| crystal | symmetry | method | remark | average electron effective mass [mₑ] |
|---|---|---|---|---|
| Na₂LaBiSe₄ | P2/m | r²SCAN+SOC | doubtful | 0.37 |
| Sc2Al3AgSe8 | Imm2 | SCAN+rVV10 | - | 0.18 |
| ZnInAlTe₄ | I4̄ | DFT-PBEsol | - | 0.29 |
| Cu₂MgSiSe₂Te₂ | Fmm2 | DFT-PBEsol | - | 0.11 |
| Na₂Ag₂Cl₃Br | P4/mmm | DFT-r2SCAN | - | 0.31 |
| Ga₃AlBP₅ | R3m | DFT-r2SCAN | - | 0.22 |
| NiHgF₆ | R3̄ | DFT-r2SCAN | - | 3.81 |
| PtSBr₂ | P2₁/m | rVV10 | - | 0.61 |
| Na₂Li₄AsSb | Pmm2 | DFT-r2SCAN | - | 0.37 |
| LiAg₃TiSeS₃ | R3m | DFT-r2SCAN | - | 1.80 |
| CaAl₂S₄ | I422 | DFT-r2SCAN | doubtful | 0.56 |
| BeHgCdO₃ | Imm2 | DFT-HSE06 | - | 0.18 |
| Lu₂IClBr₄ | P1 | TASK | doubtful | 1.08 |
| Pb3GeSSe3 | Cm | DFT-r2SCAN | - | 0.20 |
| ScSbGa₂O₆ | Pcc2 | HSEsol+SOC | - | 1.21 |
| Cs6Au2I3Br | C2 | DFT-PBEsol | - | 0.62 |
| B₄P₂BiSb | P4̄m2 | MS0 | - | 0.27 |
| Cd₄SSe₂Te | Cm | optB88-vdW | - | 0.06 |
| Cd₄Zn₂Se₃STe₂ | C2 | DFT-PBEsol | - | 0.06 |
| Li₂PbCl₄ | C2/m | DFT-PBEsol | - | 0.58 |
| Cs₃AuBr₂ | I4/mmm | WC | - | 0.50 |
| Cu2InAlS2Se2 | P1 | r²SCAN+SOC | - | 0.15 |
| Ba₂H₂Br₃Cl | Pm | DFT-PBEsol | doubtful | 0.53 |
| CaCdSe₂ | R3̄m | WC | - | 0.13 |